compound & system & theory & remark & result \\
\hline
NH$_2$/NH-terminated amorphous Si$_3$N$_4$ (4.3 NH$_2$/nm², 4.3 NH/nm²) & reaction N-H* + SiHCl3 → N-SiCl3* + H2, 1.16 nm² cell, gas at 10 Pa & transition-state theory on rev-vdW-DF2//r2SCAN+rVV10 & this method missed its lab check on sticking probabilities; includes a surface proton's move; its edge-sharing tetrahedra may be unusually reactive; one patch of a glass that a learned potential made; other bonds change too; the slab has a lower form; with estimated vibrations & log10 of the net rate per site in s⁻¹, ignoring competing reactions (150 °C) -2.7; log10 of the net rate per site in s⁻¹, ignoring competing reactions (250 °C) -2.4; log10 of the net rate per site in s⁻¹, ignoring competing reactions (350 °C) -2.2; log10 of the net rate per site in s⁻¹, ignoring competing reactions (450 °C) -2.0 \\
amorphous SiO$_2$ film surface with an areal OH density of 4.1/nm² & reaction O-H* + Ru(tmm)(CO)3 → O-Ru(CO)3(tmm·H)* (Ru(tmm)(CO)3 = tricarbonyl(trimethylenemethane)ruthenium) at a full inhibitor layer of tris(dimethylamino)(methyl)silane (bound by SiMe(NMe2)3 + H* → SiC5H15N2* + C2H7N; 1.4 per nm²), less one molecule per cell,, 1.45 nm² cell, gas at 10 Pa & transition-state theory on optB88-vdW//r2SCAN+rVV10 & not checked against measurements; one patch of a glass that a learned potential made; the product can fall back, so it assumes a further step that takes 1 s; the slab has a lower form; with estimated vibrations & log10 of the net rate per site in s⁻¹, ignoring competing reactions (150 °C) -1.5; log10 of the net rate per site in s⁻¹, ignoring competing reactions (250 °C) -1.6; log10 of the net rate per site in s⁻¹, ignoring competing reactions (350 °C) -3.1 \\
clean (100) surface of TiN & reaction MoF6 → MoF5* + F* at a full inhibitor layer of 3-hexyne (bound by hexyne → C6H9* + ½ H2; 2.8 per nm²), 1.78 nm² cell, gas at 10 Pa & transition-state theory on r2SCAN+rVV10 & not checked against measurements; its electronic state is in doubt; no saddle was found; the product can fall back, so it assumes a further step that takes 1 s; the products lie above the transition state; with estimated vibrations & log10 of the net rate per site in s⁻¹, ignoring competing reactions (250 °C) -2.9; log10 of the net rate per site in s⁻¹, ignoring competing reactions (400 °C) -2.3; log10 of the net rate per site in s⁻¹, ignoring competing reactions (550 °C) -1.9 \\
hydroxylated monoclinic ZrO2(-111), with 4.5 bridging OH per nm² & reaction [C4H10O3P]H* + MoCl5 → [C4H10O3P]MoCl4* + HCl at a full inhibitor layer of butylphosphonic acid (bound by BuPO3H2 + OH* → PC4H10O3* + H2O; 4.5 per nm²), less one molecule per cell,, 1.33 nm² cell, gas at 10 Pa & transition-state theory on r2SCAN+rVV10 & not checked against measurements; a chelated product may be lower; an unconfirmed saddle; the reference layer relaxed to a lower form; the separated products may be too high; with estimated vibrations & log10 of the net rate per site in s⁻¹, ignoring competing reactions (250 °C) -3.0; log10 of the net rate per site in s⁻¹, ignoring competing reactions (400 °C) -2.5; log10 of the net rate per site in s⁻¹, ignoring competing reactions (550 °C) -2.1 \\
clean Ru(0001) & reaction Hf(NMe2)4 → Hf(NMe2)3* + NMe2* (Hf(NMe2)4 = tetrakis(dimethylamido)hafnium) at a full inhibitor layer of benzaldehyde (bound by benzaldehyde → C7H5O* + ½ H2; 2.5 per nm²), less one molecule per cell,, 1.57 nm² cell, gas at 10 Pa & transition-state theory on r2SCAN+rVV10 & not checked against measurements; the inhibitors move aside, over an unknown barrier; with estimated vibrations & log10 of the net rate per site in s⁻¹, ignoring competing reactions (150 °C) -10.9; log10 of the net rate per site in s⁻¹, ignoring competing reactions (250 °C) -10.1; log10 of the net rate per site in s⁻¹, ignoring competing reactions (350 °C) -9.5 \\
clean W(110) & reaction [C4H7O]* + Mo(PhEt)2 → [C4H7O]Mo(PhEt)* + PhEt (Mo(PhEt)2 = bis(ethylbenzene)molybdenum) at a full inhibitor layer of butanal (bound by butanal → C4H7O* + ½ H2; 4.0 per nm²), 1.48 nm² cell, gas at 10 Pa & transition-state theory on optB88-vdW//r2SCAN+rVV10 & not checked against measurements; a structure isn't fully relaxed; from a constrained structure, not a true saddle; the separated products may be too high; with estimated vibrations & log10 of the net rate per site in s⁻¹, ignoring competing reactions (150 °C) -13.5; log10 of the net rate per site in s⁻¹, ignoring competing reactions (250 °C) -11.4; log10 of the net rate per site in s⁻¹, ignoring competing reactions (350 °C) -10.0 \\
clean Mo(110) & reaction MoCl5 → MoCl4* + Cl*, 1.12 nm² cell, gas at 10 Pa & transition-state theory on rev-vdW-DF2//r2SCAN+rVV10 & this method missed its lab check on sticking probabilities; a lower, reacted state exists; an upper limit; its electronic state is in doubt; no saddle was found & log10 of the net rate per site in s⁻¹, ignoring competing reactions (150 °C) 4.2; log10 of the net rate per site in s⁻¹, ignoring competing reactions (250 °C) 4.1; log10 of the net rate per site in s⁻¹, ignoring competing reactions (350 °C) 4.1; log10 of the net rate per site in s⁻¹, ignoring competing reactions (450 °C) 4.1 \\
amorphous Si2N2O with 1.7 NH2, 3.4 OH and 3.4 NH per nm² & reaction O-H* + PH2(tBu) → O-PH(tBu)* + H2 (PH2(tBu) = (tert-butyl)phosphine), 1.18 nm² cell, gas at 10 Pa & transition-state theory on r2SCAN+rVV10 & this method missed its lab check on sticking probabilities; its edge-sharing tetrahedra may be unusually reactive; one patch of a glass that a learned potential made; the slab has a lower form; with estimated vibrations & log10 of the net rate per site in s⁻¹, ignoring competing reactions (150 °C) -24.3; log10 of the net rate per site in s⁻¹, ignoring competing reactions (250 °C) -19.8; log10 of the net rate per site in s⁻¹, ignoring competing reactions (350 °C) -16.7; log10 of the net rate per site in s⁻¹, ignoring competing reactions (450 °C) -14.4 \\
amorphous HfO$_2$ film surface with an areal OH density of 6.7/nm² & reaction O-H* + Mo(C6H6)2 → O-Mo(C6H6)(C6H6·H)*, 1.19 nm² cell, gas at 10 Pa & transition-state theory on ωB97M-V//r2SCAN+rVV10 & r2SCAN+rVV10 missed its lab check on sticking probabilities; a lower path may exist; a structure isn't fully relaxed; one patch of a glass that a learned potential made; the product can fall back, so it assumes a further step that takes 1 s; with estimated vibrations & log10 of the net rate per site in s⁻¹, ignoring competing reactions (150 °C) -15.9; log10 of the net rate per site in s⁻¹, ignoring competing reactions (250 °C) -14.1; log10 of the net rate per site in s⁻¹, ignoring competing reactions (350 °C) -13.9; log10 of the net rate per site in s⁻¹, ignoring competing reactions (450 °C) -13.7 \\
clean Cu(111) & reaction HfI4 → HfI3* + I* at a full inhibitor layer of butanethiol (bound by BuSH → C4H9S* + ½ H2; 6.1 per nm²), 1.48 nm² cell, gas at 10 Pa & transition-state theory on optB88-vdW//r2SCAN+rVV10 & not checked against measurements; a higher saddle may lie on the way; a product has no bond to the surface, and might desorb; an inhibitor lifts off the surface, over an unknown barrier; an unconfirmed saddle; includes a rearrangement of the surface; the inhibitors move aside, over an unknown barrier; with estimated vibrations & log10 of the net rate per site in s⁻¹, ignoring competing reactions (150 °C) -18.8; log10 of the net rate per site in s⁻¹, ignoring competing reactions (250 °C) -15.5; log10 of the net rate per site in s⁻¹, ignoring competing reactions (350 °C) -13.2 \\
clean Pt(111) & reaction Ru(tmm)(CO)3 → Ru(tmm)(CO)2* + CO* (Ru(tmm)(CO)3 = tricarbonyl(trimethylenemethane)ruthenium) at a full inhibitor layer of butanethiol (bound by BuSH → C4H9S* + ½ H2; 5.4 per nm²), 1.67 nm² cell, gas at 10 Pa & transition-state theory on rev-vdW-DF2//r2SCAN+rVV10 & not checked against measurements; from a constrained structure, not a true saddle; the final products' energy is unknown; with estimated vibrations & log10 of the net rate per site in s⁻¹, ignoring competing reactions (150 °C) -44.9; log10 of the net rate per site in s⁻¹, ignoring competing reactions (250 °C) -36.7; log10 of the net rate per site in s⁻¹, ignoring competing reactions (350 °C) -31.1 \\
amorphous Al$_2$O$_3$ film surface with an areal OH density of 7.2/nm² & reaction SiMe2(tBu)(NMe2) → SiMe2(tBu)* + NMe2* (SiMe2(tBu)(NMe2) = (tert-butyl)(dimethylamino)dimethylsilane), 1.11 nm² cell, gas at 10 Pa & transition-state theory on rev-vdW-DF2//r2SCAN+rVV10 & this method missed its lab check on sticking probabilities; a lower path may exist; one patch of a glass that a learned potential made; other bonds change too; the slab has a lower form; with estimated vibrations & log10 of the net rate per site in s⁻¹, ignoring competing reactions (150 °C) -19.0; log10 of the net rate per site in s⁻¹, ignoring competing reactions (250 °C) -16.2; log10 of the net rate per site in s⁻¹, ignoring competing reactions (350 °C) -14.2; log10 of the net rate per site in s⁻¹, ignoring competing reactions (450 °C) -13.0 \\
OH-terminated amorphous TiO$_2$ (4.1 groups/nm²) bearing Ru(dmbd)(CO)$_2$* formed from Ru(dmbd)(CO)$_3$ by CO elimination & reaction Ru(dmbd)(CO)2* + H2 → Ru(dmbd)(CO)2(H2) (which leaves the surface), 1.46 nm² cell, gas at 10 Pa & transition-state theory on HSE06-D3(BJ)//r2SCAN+rVV10 & not checked against measurements; one patch of a glass that a learned potential made & log10 of the net rate per site in s⁻¹, ignoring competing reactions (150 °C) -1.3; log10 of the net rate per site in s⁻¹, ignoring competing reactions (250 °C) -0.3; log10 of the net rate per site in s⁻¹, ignoring competing reactions (350 °C) 0.5; log10 of the net rate per site in s⁻¹, ignoring competing reactions (450 °C) 1.0 \\
amorphous Ta$_2$O$_5$ film surface with an areal OH density of 4.7/nm² & reaction O-[C3H9Si]* + HfCl4 → O-HfCl3* + [C3H9Si]Cl at a full inhibitor layer of (dimethylamino)trimethylsilane (bound by SiMe3(NMe2) + H* → SiC3H9* + C2H7N; 3.9 per nm²), 1.27 nm² cell, gas at 10 Pa & transition-state theory on r2SCAN+rVV10 & not checked against measurements; a higher saddle may lie on the way; one patch of a glass that a learned potential made; the slab has a lower form; with estimated vibrations & log10 of the net rate per site in s⁻¹, ignoring competing reactions (150 °C) -25.6; log10 of the net rate per site in s⁻¹, ignoring competing reactions (250 °C) -20.8; log10 of the net rate per site in s⁻¹, ignoring competing reactions (350 °C) -17.5 \\
amorphous MoO3 with 4.1 OH per nm² (a model of molybdenum's native oxide) & reaction [C4H9O3P]H* + MoO2Cl2 → [C4H9O3P]MoO2Cl* + HCl at a full inhibitor layer of butylphosphonic acid (bound by BuPO3H2 + OH* → PC4H10O3* + H2O; 3.4 per nm²), less one molecule per cell,, 1.46 nm² cell, gas at 10 Pa & transition-state theory on HSE06-D3(BJ)//r2SCAN+rVV10 & not checked against measurements; a structure isn't fully relaxed; from a constrained structure, not a true saddle; one patch of a glass that a learned potential made; the reference layer relaxed to a lower form; with estimated vibrations & log10 of the net rate per site in s⁻¹, ignoring competing reactions (250 °C) -0.2; log10 of the net rate per site in s⁻¹, ignoring competing reactions (400 °C) -0.4; log10 of the net rate per site in s⁻¹, ignoring competing reactions (550 °C) -0.5 \\
amorphous WO$_3$ with 4.1 OH/nm² (model of the native oxide on W) & reaction O-H* + MoO2Cl2 → O-MoOCl2(OH)*, 1.46 nm² cell, gas at 10 Pa & transition-state theory on rev-vdW-DF2//r2SCAN+rVV10 & this method missed its lab check on sticking probabilities; one patch of a glass that a learned potential made; the product can fall back, so it assumes a further step that takes 1 s; with estimated vibrations & log10 of the net rate per site in s⁻¹, ignoring competing reactions (150 °C) -6.1; log10 of the net rate per site in s⁻¹, ignoring competing reactions (250 °C) -7.6; log10 of the net rate per site in s⁻¹, ignoring competing reactions (350 °C) -8.6; log10 of the net rate per site in s⁻¹, ignoring competing reactions (450 °C) -9.3 \\
Si(100) (2×1) reconstructed surface with every dimer atom capped by one H & reaction Si-H* + MoOF4 → Si-F* + MoHOF3, 1.18 nm² cell, gas at 10 Pa & transition-state theory on rev-vdW-DF2//r2SCAN+rVV10 & this method missed its lab check on sticking probabilities; an electron probably moves on adsorption & log10 of the net rate per site in s⁻¹, ignoring competing reactions (150 °C) -5.3; log10 of the net rate per site in s⁻¹, ignoring competing reactions (250 °C) -4.2; log10 of the net rate per site in s⁻¹, ignoring competing reactions (350 °C) -3.5; log10 of the net rate per site in s⁻¹, ignoring competing reactions (450 °C) -2.9 \\
Cu$_2$O(100) model of the Cu native oxide, with 5.6 bridging OH sites per nm² & reaction Ru(tmm)(CO)3 → Ru(tmm)(CO)2* + CO (Ru(tmm)(CO)3 = tricarbonyl(trimethylenemethane)ruthenium) at a full inhibitor layer of 3-hexyne (bound by hexyne + H* → C6H11*; 2.8 per nm²), less one molecule per cell,, 1.43 nm² cell, gas at 10 Pa & transition-state theory on HSE06-D3(BJ)//r2SCAN+rVV10 & not checked against measurements; with estimated vibrations & log10 of the net rate per site in s⁻¹, ignoring competing reactions (150 °C) -19.0; log10 of the net rate per site in s⁻¹, ignoring competing reactions (250 °C) -15.7; log10 of the net rate per site in s⁻¹, ignoring competing reactions (350 °C) -13.5 \\
bare Si0.5Ge0.5(100), with buckled dimers (p(2×2)) & reaction GeCl4 → GeCl3* + Cl*, 1.22 nm² cell, gas at 10 Pa & transition-state theory on r2SCAN+rVV10 & this method missed its lab check on sticking probabilities; a lower path may exist; one random arrangement of the alloy & log10 of the net rate per site in s⁻¹, ignoring competing reactions (150 °C) 3.2; log10 of the net rate per site in s⁻¹, ignoring competing reactions (250 °C) 2.7; log10 of the net rate per site in s⁻¹, ignoring competing reactions (350 °C) 2.4; log10 of the net rate per site in s⁻¹, ignoring competing reactions (450 °C) 2.2 \\
clean (100) surface of TiC & reaction MoO2Cl2 → MoOCl2* + O*, 1.21 nm² cell, gas at 10 Pa & transition-state theory on r2SCAN+rVV10 & this method missed its lab check on sticking probabilities; a higher saddle may lie on the way; a structure isn't fully relaxed; the product can fall back, so it assumes a further step that takes 1 s; with estimated vibrations & log10 of the net rate per site in s⁻¹, ignoring competing reactions (150 °C) -14.2; log10 of the net rate per site in s⁻¹, ignoring competing reactions (250 °C) -11.2; log10 of the net rate per site in s⁻¹, ignoring competing reactions (350 °C) -9.1; log10 of the net rate per site in s⁻¹, ignoring competing reactions (450 °C) -7.7 \\